Zn6Se2Te3S (P1)
functional: SevenNet-0+D3(BJ) (machine-learned potential)
polycrystalline transverse sound velocity: 1.697 km/s
θD from the mean sound velocity: 195.5 K

Mg2Cd2SeTe3 (#38)
functional: PET-OMat-S (machine-learned potential)
bulk modulus K: 36 GPa

Cd2GeSiAsP3 (#1)
functional: DFT (r2SCAN)
ρ: 4.553 g cm⁻³
⟨dNN⟩: 2.355 angstrom
a-axis lattice constant: 5.763 angstrom
unit-cell edge length b: 5.803 angstrom
c: 6.737 angstrom
average bond length from P to its 4 closest atoms: 2.435 angstrom

CuAgGa2Br8 (#5)
functional: DFT-PBEsol
cell volume per atom: 30.8 Å³ per atom